Computed values

crystal, space group, system, method, remark, result
triclinic Cu₂ZnSnS₃Se, P1, uniaxial [010] strain of +2%, r2SCAN, -, lowest zone-centre optic mode frequency (negative when imaginary) 69.41 1/cm
tetragonal Ca₄Zr₃O₁₀, I4/mmm, -, HSE06, -, lowest zone-centre optic mode frequency (negative when imaginary) -161.8 1/cm
cubic CaAgBi, F-43m, -, vdW-DF-cx, -, lowest zone-centre optic mode frequency (negative when imaginary) 116.8 1/cm
KBr2, C2/m, +4.5% biaxial strain in the (100) plane, PBEsol, -, lowest zone-centre optic mode frequency (negative when imaginary) 26.79 1/cm
cubic Na₃TeF, Pm-3m, uniaxial [111] strain of +3.6%, PBEsol, -, lowest zone-centre optic mode frequency (negative when imaginary) 89.73 1/cm; direction-averaged optical dielectric constant 4.168; isotropically averaged refractive index n(λ → ∞) 2.042; double refraction (ne − no) 0.030
hexagonal SrPdNi₄, P-6m2, -, r2SCAN, -, lowest zone-centre optic mode frequency (negative when imaginary) 82.11 1/cm
LaCuSb, P-6m2, -, r2SCAN, -, lowest zone-centre optic mode frequency (negative when imaginary) 41.58 1/cm
ZrAl2, P6/mmm, -, HISS, -, lowest zone-centre optic mode frequency (negative when imaginary) 157.5 1/cm
CsCl-type NiAl, -, [001]–[110] shear strain: +2.25%, r2SCAN, -, lowest zone-centre optic mode frequency (negative when imaginary) 294.3 1/cm
monoclinic Sr₂CN₂BrI, Cm, -, PBEsol, -, lowest zone-centre optic mode frequency (negative when imaginary) 59.14 1/cm; direction-averaged optical dielectric constant 3.580; isotropically averaged refractive index n(λ → ∞) 1.892
monoclinic ordered Al₀.₅Ga₀.₅S, Cm, -, PET-OMat-S+D3(BJ) (machine-learned potential), -, lowest zone-centre optic mode frequency (negative when imaginary) 65.82 1/cm
Zr2AuCd, P4mm, -, SevenNet-0 (machine-learned potential), -, lowest zone-centre optic mode frequency (negative when imaginary) 68.46 1/cm
orthorhombic TiNb₂Co, Imm2, -, MACE-MPA-0 (machine-learned potential), -, lowest zone-centre optic mode frequency (negative when imaginary) 93.58 1/cm
tetragonal VHfTaO₆, P4₂nm, -, PET-OMat-S (machine-learned potential), -, lowest zone-centre optic mode frequency (negative when imaginary) 55.40 1/cm
tetragonal SrIr₂B₂N, I4/mmm, pressure: 5 GPa, HSE06, -, lowest zone-centre optic mode frequency (negative when imaginary) 124.9 1/cm
monoclinic NaGaSTe, Cc, constrained to the AgGaSTe lattice, PBEsol, -, lowest zone-centre optic mode frequency (negative when imaginary) 37.00 1/cm
tetragonal MoRu₂Ni, P4/mmm, -, HSE03, -, lowest zone-centre optic mode frequency (negative when imaginary) 94.12 1/cm
tetragonal Sc₂MnAuC, P4/mmm, -, r2SCAN, not the ground state, lowest zone-centre optic mode frequency (negative when imaginary) 73.95 1/cm
KAuI2, P63/mmc, -, PET-MAD-S 1.6 (machine-learned potential), doubtful: it relaxed to a cell whose proportions differ from the given one's by over 8%, lowest zone-centre optic mode frequency (negative when imaginary) 10.46 1/cm
tetragonal La₂Zr₂O₅S₂, I4/mmm, pressure: 6 GPa, r2SCAN, -, lowest zone-centre optic mode frequency (negative when imaginary) 53.61 1/cm
Ba3SrNb2O9, P-3m1, -3% biaxial strain in the (10-10) plane, SevenNet-0 (machine-learned potential), -, lowest zone-centre optic mode frequency (negative when imaginary) -101.7 1/cm
monoclinic ScBrI₂, Cm, -, rVV10, -, lowest zone-centre optic mode frequency (negative when imaginary) 32.17 1/cm
stannite Cu2CdSnS4, I-42m, +3.6% uniaxial strain along [100], BEEF-vdW, -, lowest zone-centre optic mode frequency (negative when imaginary) 55.48 1/cm
rhombohedral ordered Hg₀.₅Zn₀.₅S₀.₅Te₀.₅, R3m, -, MACE-MPA-0 (machine-learned potential), -, lowest zone-centre optic mode frequency (negative when imaginary) 22.52 1/cm
tetragonal GdTeSe₂O, P4/nmm, constrained to the LaTeSe₂O lattice, SevenNet-l3i5 (machine-learned potential), -, lowest zone-centre optic mode frequency (negative when imaginary) 21.83 1/cm
CsBrF6, R-3m, +2.25% biaxial strain in the (11-20) plane, r2SCAN, -, lowest zone-centre optic mode frequency (negative when imaginary) 28.13 1/cm
orthorhombic YRhIn₂, Cmcm, "biaxial ε∥ = +0.8%, (100) plane", HSE06, -, lowest zone-centre optic mode frequency (negative when imaginary) 82.19 1/cm
SnSi4C, Imm2, -, r2SCAN, -, lowest zone-centre optic mode frequency (negative when imaginary) 81.60 1/cm
trigonal EuLaPd₂Sb₂, P-3m1, -, PBEsol, -, lowest zone-centre optic mode frequency (negative when imaginary) -35.72 1/cm
monoclinic SrZnSb, C2/m, -, r2SCAN, -, lowest zone-centre optic mode frequency (negative when imaginary) 72.98 1/cm
VAsO5, P4/nmm, on the lattice of VPO5, HSE06+D3, -, lowest zone-centre optic mode frequency (negative when imaginary) -134.7 1/cm
orthorhombic AuSnSb₂, Cmmm, pressure: 0.5 GPa, HSE06, -, lowest zone-centre optic mode frequency (negative when imaginary) 27.72 1/cm